reaction Ru(EtCp)(dmpd)* + O* → Ru(dmpd)* + cyclo[C(CH2CH3)(O)CHCHCHCH]* on Ru(0001) precovered with 7.5 O per nm², 1.59 nm² cell, dmpd: 2,4-dimethylpentadienyl; RPBE//rev-vdW-DF2 (remark: the path may rise further; only an estimate, as no saddle converged); activation barrier from the separately adsorbed reactants: 2.54 eV
the reaction CH2CHCH2* + O* → CH2CHCH* + OH* on Mo(110); rev-vdW-DF2 (remark: this method missed its lab check); activation barrier from the separately adsorbed reactants: 1.36 eV
reaction between surface-bound Zn(C2H5) and H that leaves Zn and C2H6 adsorbed on the (111) plane of rhodium; rev-vdW-DF2 (remark: this method missed its lab check; a lower path, on which other bonds change too, may exist); activation barrier from the separately adsorbed reactants: 1.17 eV
reaction hfac* + O* → CF3C(O)CC(CF3)O* + OH* on Ir(211), hfac: hexafluoroacetylacetonate; optB88-vdW//rev-vdW-DF2 (remark: the same calculation in rev-vdW-DF2 missed its lab check; a much lower path may exist); activation barrier from the separately adsorbed reactants: 1.72 eV